Simulation summary

HSEsol gives the Nb(Hf)–In(Hf) center in baddeleyite-type HfO₂ (ground-state structure at each charge state q) (remark: not checked against measurements) a (0/+1) charge transition level above the VBM of 0.34 eV, a dε(+1/0)/dP, referenced to the VBM of 4 meV/GPa and a shift per unit pressure of the (+1/0) trap depth measured from the conduction band edge, EC − ET of 8 meV/GPa. DD-r²SCAN gives As on Si's site next to interstitial H in 4H-SiC in P63mc (on the quasi-cubic site of Si, net spin 1 μB at charge +1 and 0 μB at charge 0, in a metastable form at charge 0) (remark: one charge is never the lowest (negative U)) a (0/+1) charge transition level above the VBM of 1.51 eV and a (0/+1) charge transition level below the CBM of 1.99 eV.